With HSE06-D3(BJ)//r²SCAN+rVV10, we obtain for the reaction CCTBA → Co2(CO)5(C6H10)* + CO (CCTBA = dicobalt hexacarbonyl tert-butylacetylene) at a full inhibitor layer of (dimethylamino)trimethylsilane (bound by SiMe3(NMe2) + H* → SiC3H9* + C2H7N; 2.8 per nm²), less one molecule per cell, on amorphous SiO2 with 4.1 OH per nm² (1.45 nm² cell) (remark: not checked against measurements; its electronic state is in doubt; one patch of a glass that a learned potential made; the slab has a lower form) an adsorbed-product state energy with respect to the isolated reactants of 0.47 eV and an overall reaction energy, separated reactants to separated products of 0.62 eV.
Calculations on the reaction Ru(EtCp)2 → Ru(EtCp)* + EtCp* (Ru(EtCp)2 = bis(ethylcyclopentadienyl)ruthenium) on hydroxylated (0001) surface of wurtzite ZnO with 5.6 bridging OH groups per nm² (cell footprint 1.08 nm²) with rev-vdW-DF2//r²SCAN+rVV10 (remark: not checked against measurements; the polar slab has an unscreened field) yield an adsorbed-product state energy with respect to the isolated reactants of -0.47 eV.
Calculations on the reaction CoCp(CO)2 → Co(C5H5)(CO)* + CO (CoCp(CO)2 = dicarbonyl(cyclopentadienyl)cobalt) on amorphous HfO₂ with 6.7×10¹⁴ OH/cm² (cell footprint 1.19 nm²) with optB88-vdW//r²SCAN+rVV10 (remark: not checked against measurements; one patch of a glass that a learned potential made; other bonds change too) yield an adsorbed-product state energy with respect to the isolated reactants of 0.16 eV, an overall reaction energy, separated reactants to separated products of 0.45 eV and a desorption energy E_des of the gas-phase product of 0.29 eV.
Calculations on the reaction MoOCl(μ-O)* + H2 → MoHCl(OH)(μ-O)* on Si(100)-(2×1), with one H on each dimer atom, carrying the product of Si-H* + MoO2Cl2 → Si-MoO2Cl* + HCl (with one of its O inserted into a bond of the surface) (cell footprint 1.18 nm²) with optB88-vdW//r²SCAN+rVV10 (remark: not checked against measurements; a structure isn't fully relaxed; the path runs on past a lower product; the path was followed in a higher electronic state; the precursor's own reaction is doubtful) yield an adsorbed-product state energy with respect to the isolated reactants of 0.07 eV.
Calculations on the reaction C4H9S* → C4H9* + S* at a full inhibitor layer of butanethiol (bound by BuSH → C4H9S* + H*; 4.4 per nm²) on bare NiSi(010) slab cut from the Pnma cell with b as its shortest edge (cell footprint 1.13 nm²) with r²SCAN+rVV10 (remark: this method missed its lab check on layers' densities and losses; the products may lie far above their lowest places; the slab has a lower form) yield an energy change of reaction, with the products still adsorbed of 0.13 eV.
Calculations on the reaction C4H11OSi* → CH3* + C3H8OSi* at a full inhibitor layer of methoxytrimethylsilane (bound by SiMe3(OMe) → SiC4H11O* + ½ H2; 2.7 per nm²) on bare W(110) (1.48 nm² cell) with optB88-vdW//r²SCAN+rVV10 (remark: r2SCAN+rVV10 missed its lab check on layers' densities and losses; other bonds change too; some of the layer's molecules broke further as it was packed; the products may lie far above their lowest places) yield an energy change of reaction, with the products still adsorbed of -1.31 eV.
With optB88-vdW//r²SCAN+rVV10, we obtain for the reaction MoCp2H2 → MoH(C5H5)2* + H* (MoCp2H2 = bis(cyclopentadienyl)dihydridomolybdenum) on amorphous Ta₂O₅ with 4.7×10¹⁴ OH/cm² (cell footprint 1.27 nm²) (remark: not checked against measurements; one patch of a glass that a learned potential made; the slab has a lower form) an adsorbed-product state energy with respect to the isolated reactants of -0.40 eV.
With optB88-vdW//r²SCAN+rVV10, we obtain for the reaction Hf(MeCp)2Me(OMe) → Hf(MeCp)2(OMe)* + Me* (Hf(MeCp)2Me(OMe) = methoxo(methyl)bis(methylcyclopentadienyl)hafnium) on (0001) surface of ruthenium with all fcc hollow sites occupied by hydrogen atoms (cell footprint 1.01 nm²) (remark: not checked against measurements) an adsorbed-product state energy with respect to the isolated reactants of -0.43 eV.